Simulation summary

Formula, Space group, Method, Result
LaTiPt2Cu intermetallic, No. 119, r2SCAN, "ε″ (interband, 3 eV) 14; ε″ (interband, 5 eV) 8.2"
Ta2Ga2Al, C2/c, r2SCAN, "ε″ (interband, 0.5 eV) 51; ε″ (interband, 0.75 eV) 31; ε″ (interband, 1 eV) 26; ε″ (interband, 1.25 eV) 25; ε″ (interband, 1.5 eV) 24; ε″ (interband, 2 eV) 20"
NiCu5Al2 intermetallic, No. 123, r2SCAN, "ε″ (interband, 0.5 eV) 84; ε″ (interband, 0.75 eV) 27; ε″ (interband, 1 eV) 11; ε″ (interband, 1.25 eV) 11; ε″ (interband, 1.5 eV) 16; ε″ (interband, 2 eV) 9.5"
LaCo3Si2 (lanthanum cobalt silicide), No. 74, r2SCAN, "ε″ (interband, 0.5 eV) 37; ε″ (interband, 0.75 eV) 52; ε″ (interband, 1 eV) 33; ε″ (interband, 1.25 eV) 30; ε″ (interband, 1.5 eV) 26; ε″ (interband, 2 eV) 19"